{"compound": "O_S defect in freestanding single-layer 2H-MoS2 at −2% biaxial strain", "method": "r2SCAN+rVV10", "remark": "not checked against measurements", "formation energy in the neutral charge state with gas-phase O2 and α-S as references [eV]": -1.62}
{"compound": "substitutional vanadium at the W site with an adjacent H adatom in free-standing monolayer 2H-WS2", "method": "r2SCAN+rVV10", "remark": "the same atoms are lower as another defect; not checked against measurements", "formation energy when neutral (from bcc V, H2 gas and bcc W) [eV]": 0.18}
{"compound": "S_ad on free-standing ML 2H-WSe2", "method": "rev-vdW-DF2", "remark": "the same atoms are lower as another defect; not checked against measurements", "E_form of the neutral defect relative to bulk α-S [eV]": 1.41}